DFT results

- Hg2Zn3S2Te3 [Imm2]: r²SCAN cell length a 4.229 Å, b 4.266 Å, c-axis lattice parameter 30.22 Å, ρ 6.361 g/cm^3, avg. NN distance rNN 2.556 Å, shortest interatomic distance d_min 2.416 Å
- Pb2CdSe2Te(010) surface [Immm], 6.1 Å thick: HSE06 (remark: doubtful: this k-mesh is coarse for a metal) CBM depth below vacuum 3.59 eV
- CaCo2Si2 [I4/mmm], (100) surface, 11.5 Å film: HSEsol work function Φ 4.07 eV
- ordered W0.8Mo0.2C [P-6m2]: r²SCAN enthalpy of formation -0.23 eV atom⁻¹
- YMnPdSi2, (100) film, about 8 Å thick, with Re for the outermost Mn: PBEsol avg. NN distance rNN 2.485 Å, height difference Δz between the highest and lowest atoms 6.377 Å, distance from a substituent to the closest unsubstituted atom of the slab 2.375 Å
- Co5Pd(110) surface [P4/mmm], 5.4 Å thick: WC density of electronic states g(E) within roughly 0.2 eV on either side of the Fermi level 1.429 states/eV per atom, spin polarization P close to the Fermi level -73.26 %, maximum atom-resolved spin moment 1.931 Bohr magnetons
- GeS2O8 [C2/m], Cl dopant on an O site (Cl_O) (site 3 of 3), 1 of 24 replaced: r2SCAN+D3(BJ) substitution energy 2.81 eV
- La2AsTe [R-3m], neutral H interstitial (H_i), 28-atom supercell, referenced to the pure elements: MACE-MPA-0 (machine-learned potential) E_form -0.21 eV
- Re2Al [I4/mmm]: SOGGA density of electronic states g(E) within roughly 0.4 eV on either side of the Fermi level 0.428 states/eV per atom
- Ge3Sn2Pb3 [Fmm2]: PBEsol (remark: doubtful: the cell and its end members may not have kept one structure) enthalpy of mixing ΔH_mix from the Fmm2 end members Ge3Sn5 and Ge3Pb5 14.47 meV atom⁻¹
- MoRu3Al2 [P4/mmm], Ge dopant on an Al site (Ge_Al), 1 of 8 replaced: MACE-MPA-0 (machine-learned potential) substitution energy 0.82 eV
- NaCl-type neptunium monotelluride: PBEsol density of electronic states g(E) within roughly 0.4 eV on either side of the Fermi level 3.428 states/eV per atom, spin polarization P close to the Fermi level 87.02 %, maximum atom-resolved spin moment 3.877 Bohr magnetons
- SrHg3(0001) surface [P6_3/mmc], 5.1 Å thick: PET-OMat-S (machine-learned potential) E_surf 0.36 J/m²
- Fe3Co8Ga5 [R-3m]: r²SCAN cell length a 4.016 Å, c-axis lattice parameter 39.45 Å
- Ba2SrZn [P4mm], (110) surface, 8.5 Å film: r²SCAN work function Φ 2.39 eV
- Cd2Hg3Se3Te2 [Cm], Br substituting for Se (site 3 of 3), 1 in 9: PBEsol (remark: doubtful) substitution energy -0.30 eV
- Y3Sc2GaN6 [Cm], C dopant on a N site (C_N) (next to 2 Ga, 3 Sc and 1 Y), 1 of 18 replaced: LDA (remark: doubtful: it includes the strain energy of another functional's geometry) substitution energy 3.85 eV
- Y3NbFe8 [Cm], neutral Nb-on-Fe antisite (site 1 of 4), 36-atom cell, from the pure elements: PET-OMat-S (machine-learned potential) E_form 0.54 eV
- In2Au4SbBi [I4/mmm], neutral In vacancy (V_In), 32-atom simulation cell: HSE06 density of electronic states g(E) within roughly 0.4 eV on either side of the Fermi level 0.343 states/eV per atom
- Cs4RuO4, (010) thin film, film thickness ~13 Å, plane indexed on the ordered lattice, S replacing the outermost O atoms: AM05 (remark: doubtful: the cells may differ in a second way, such as a distortion that only some of them made, so their differences needn't come from the stated change) maximum atom-resolved spin moment 1.419 Bohr magnetons
- Mn6Al2GaB6 [C2/m]: PBEsol density of electronic states g(E) within roughly 0.4 eV on either side of the Fermi level 0.614 states/eV per atom, spin polarization P close to the Fermi level 15.07 %, maximum atom-resolved spin moment 0.380 Bohr magnetons, enthalpy of mixing ΔH_mix from the Cmmm end members Mn2AlB2 and Mn2GaB2 -0.448 meV atom⁻¹
- ordered Cd0.5Zn0.5Se0.25Te0.75 [Pm], neutral Cd vacancy (V_Cd) (next to 2 Se and 2 Te), 32-atom simulation cell: HSE06 (remark: doubtful: the run may have ended in a false, metastable or unconverged electronic or spin state) calculated widest gap in the density of states around EF 1.741 eV, calculated E_gap (HOMO-LUMO) 0.000 eV
- Zr4GaCo [I422]: r2SCAN+rVV10 (remark: doubtful: the cell and its end members may not have kept one structure) enthalpy of mixing ΔH_mix from the I4/mcm end members Zr2Co and Zr2Ga 58.29 meV atom⁻¹
- LaZrGe [I4/mmm]: HSE06 density of electronic states g(E) within roughly 0.4 eV on either side of the Fermi level 1.044 states/eV per atom